DFT results

## Co2TiGe (Pm-3m, #221)
r2SCAN+rVV10 results
net magnetization: 0.50 Bohr magnetons per atom
experiment: Co2TiGe (L2_1, Fm-3m): saturation moment per atom = 0.485 μB

## Al3CuCo3 (R3m, #160)
r²SCAN results
density of states N(E) averaged over approximately EF ± 0.2 eV: 0.559 states/eV per atom
spin polarisation near the Fermi level: -46.51 %
maximum local spin moment: 1.998 Bohr magnetons

## MgHg3Se4 (R3m)
LDA results
mean atomic volume: 27.6 Å^3/atom

## Cu2Au3Sn (Cmmm)
GGA-PBEsol results
density of states N(E) averaged over approximately EF ± 0.2 eV: 0.292 states/eV per atom
Voigt–Reuss–Hill shear modulus: 23.19 GPa
E_VRH: 65.94 GPa
νH: 0.422
longitudinal acoustic velocity (polycrystalline average): 3.452 km s⁻¹
transverse sound velocity vt of the polycrystalline aggregate: 1.270 km s⁻¹

## Ni2Mn (Pnma, #62), in the MnPd2 lattice
r²SCAN results
calculated band gap: 0.00 eV

## Li3AsSe4 (P-43m)
BEEF-vdW results
longitudinal acoustic velocity (polycrystalline average): 3.620 km s⁻¹
transverse sound velocity vt of the polycrystalline aggregate: 2.015 km s⁻¹
Debye temperature from elastic constants: 229.8 K

## CaNi2As2 (P4/nmm)
TM results
remark: doubtful: the k-mesh, or the interpolation on it, may be too coarse
density of states N(E) averaged over approximately EF ± 0.2 eV: 0.619 states/eV per atom

## AuPd3Fe2 (P4/mmm, #123), non-spin-polarized
OFR2 results
remark: doubtful: it includes the strain energy of another functional's geometry
energy difference E − E(FM start): 1077 meV per Fe atom

## beta′-RuTa, +0.75% [001] uniaxial strain
r²SCAN results
average transverse strain: -0.268 %

## Bi2Te3 (Fmm2)
rev-vdW-DF2 results
calculated Eg (direct): 0.251 eV
experiment: Bi2Te3 (R-3m): smallest direct gap = 0.18 eV

## GaB4N3P2 (R3m)
r²SCAN results
density: 3.858 g/cm^3
mean NN distance: 1.724 angstrom
a: 2.980 angstrom
unit-cell parameter c: 36.41 angstrom
⟨dNN⟩ (Ga site, 4-fold coordination): 1.895 angstrom

## Al2Pt3Cu3Ni2 (Pm, #6)
GGA-PBEsol results
density of states N(E) averaged over approximately EF ± 0.2 eV: 0.752 states/eV per atom
spin polarisation near the Fermi level: -29.71 %
maximum local spin moment: 0.363 Bohr magnetons

## FeGa2BiO6 (R3, #146)
MACE-MPA-0 (machine-learned potential) results
remark: not the ground state
elastic stiffness constant C44: 47.31 GPa
νH: 0.336
longitudinal acoustic velocity (polycrystalline average): 5.442 km s⁻¹
transverse sound velocity vt of the polycrystalline aggregate: 2.707 km s⁻¹
Debye temperature from elastic constants: 399.7 K

## ZnCu2AuSc4 (R-3m, #166)
HSE results
bulk modulus B: 91 GPa

## GaSe (P63/mmc)
LDA results
density of states N(E) averaged over approximately EF ± 0.2 eV: 0.401 states/eV per atom
avg. Fermi velocity vF: 6.677 10⁵ m/s

## AgCo4Ru3 (Cm, #8)
PET-OMat-S (machine-learned potential) results
softest optical mode frequency at q = 0 (negative if unstable): 82.24 cm^-1

## C5H8Te3 (C2/c)
TASK results
electron band mass: 1.53 m_e

## AgScF4 (P4/mmm)
GGA-PBEsol results
remark: doubtful
direction-averaged hole mass mh (harmonic mean): 4.157 m_e

## Ir3Ba2O8 (C2/m, #12), (001)-plane biaxial strain: +1.2%
EV93 results
remark: doubtful: the average over energy may be far from the value at the Fermi level itself, and can even change the other way
density of states N(E) averaged over approximately EF ± 0.4 eV: 0.471 states/eV per atom

## Re2W2S5Te3 (P3m1, #156)
r2SCAN+D3(BJ) results
a: 3.235 angstrom
unit-cell parameter c: 26.43 angstrom
density: 8.894 g/cm^3
mean NN distance: 2.508 angstrom

## Al5As4Sb (Imm2, #44)
GGA-PBEsol results
electron band mass: 0.32 m_e

## PbPt6Ta (Cmmm, #65), Cmmm configuration
BEEF-vdW results
density of states N(E) averaged over approximately EF ± 0.4 eV: 0.588 states/eV per atom

## Ag2AsPO6 (C2/m, #12)
GGA-PBEsol results
heat of formation: -1.22 eV atom⁻¹

## C18H10Cl2O2Se2 (P-1, #2)
MACE-MPA-0+D3(BJ) (machine-learned potential) results
bulk modulus B: 18 GPa